Q: What does r²SCAN give for Au2Bi2Cu3Ni [Amm2, no. 38]?
A: The ΔEf is 0.17 eV per atom.

Task: estimate the RPA@r2SCAN result for NNbO2Sr [P4/mmm, no. 123].
Answer: ΔEf -2.37 eV per atom

Task: estimate the vdW-DF-cx result for In3S4 [R-3m, no. 166].
Answer: ΔEf -0.77 eV per atom

Q: What does PBEsol give for Cl8F4K3Rb [I4/mmm, no. 139]?
A: The ΔEf is -1.43 eV per atom.

Q: What does MACE-MPA-0 (machine-learned potential) give for BiLa2O2 [I4/mmm, no. 139]?
A: The ΔEf is -2.81 eV per atom.

Task: estimate the PBEsol result for K2InScI6 [R3].
Answer: ΔEf -1.33 eV per atom

Q: What does PET-MAD-S 1.6 (machine-learned potential) give for CaAu4In2 [I4/mmm]?
A: The ΔEf is -0.46 eV per atom.

Q: What does rev-vdW-DF2 give for HfS2 [Fd-3m, no. 227]?
A: The ΔEf is -1.72 eV per atom.

Task: estimate the r²SCAN result for BaGeLi2S3Se [Cm, no. 8].
Answer: ΔEf -1.44 eV per atom

Task: estimate the PET-OMat-S (machine-learned potential) result for MnCo2Ni [P4/mmm] (remark: not the ground state).
Answer: ΔEf 0.04 eV per atom

Task: estimate the PET-OMat-S (machine-learned potential) result for N2TeZr2 [Immm, no. 71].
Answer: ΔEf -1.47 eV per atom

Q: What does r2SCAN-L give for LuSi2 [I4_1/amd, no. 141] (remark: doubtful: it includes the strain energy of another functional's geometry)?
A: The ΔEf is -0.37 eV per atom.

Q: What does HSE06 give for LaZnP [P63/mmc] (remark: doubtful: it includes the strain energy of another functional's geometry)?
A: The ΔEf is -0.98 eV per atom.

Q: What does LDA give for Ag2TcF6 [P-3m1] (remark: doubtful: it includes the strain energy of another functional's geometry)?
A: The ΔEf is -1.71 eV per atom.

Task: estimate the r²SCAN result for Cr3Al2B2 [Cmmm] (remark: not the ground state; doubtful: it includes the strain energy of another functional's geometry).
Answer: ΔEf -0.30 eV per atom

Task: estimate the HSE06 result for As4HfPt4Zr2 [I-42m, no. 121].
Answer: ΔEf -1.02 eV per atom

Task: estimate the r²SCAN result for GaLuO3 [Cmcm] (remark: doubtful: it includes the strain energy of another functional's geometry).
Answer: ΔEf -2.95 eV per atom

Task: estimate the WC result for FeLuSi [Pnma, no. 62] (remark: doubtful: it includes the strain energy of another functional's geometry).
Answer: ΔEf -0.67 eV per atom

When Te2Ti (P-3m1) is measured, the formation enthalpy is -50.9 kcal/mol.
Task: estimate the rev-vdW-DF2 result for Te2Ti [Pa-3, no. 205].
Answer: ΔEf -0.47 eV per atom

Task: estimate the PET-OMat-S (machine-learned potential) result for Ba2Ca2CdZn [Amm2, no. 38].
Answer: ΔEf -0.18 eV per atom

Q: What does SevenNet-0 (machine-learned potential) give for GeO4Pb [Cmmm, no. 65]?
A: The ΔEf is -1.16 eV per atom.

Task: estimate the revTPSS result for GeLa2Ni4Sb3 [P-4m2, no. 115] (remark: doubtful: it includes the strain energy of another functional's geometry).
Answer: ΔEf -0.76 eV per atom

Q: What does r²SCAN give for Hf2NbO8Y [I-4m2, no. 119]?
A: The ΔEf is -3.31 eV per atom.

Q: What does vdW-DF-C09 give for Al5Co2Ti [I4/mmm, no. 139]?
A: The ΔEf is -0.49 eV per atom.

Task: estimate the r²SCAN result for Fe4Ge4Hf2Nb [Immm, no. 71] (magnetic ordering: ferromagnetic).
Answer: ΔEf -0.30 eV per atom

Task: estimate the PBEsol result for AlB4Cr2V [Pmmm, no. 47].
Answer: ΔEf -0.64 eV per atom

Q: What does r²SCAN give for CoPtNi2Al4 [I4mm]?
A: The ΔEf is -0.71 eV per atom.

Task: estimate the PBEsol result for NSnZr3 [Cmcm, no. 63].
Answer: ΔEf -1.16 eV per atom

Task: estimate the r²SCAN result for O7SW4 [R3, no. 146].
Answer: ΔEf -1.50 eV per atom

Task: estimate the PBEsol result for Ti2FeCo [P4/mmm].
Answer: ΔEf -0.45 eV per atom

Task: estimate the r²SCAN result for Ag2NiW3 [P4/mmm, no. 123].
Answer: ΔEf 0.55 eV per atom

Q: What does HSE06 give for Be3Cd3SeTe5 [P3m1, no. 156]?
A: The ΔEf is -0.49 eV per atom.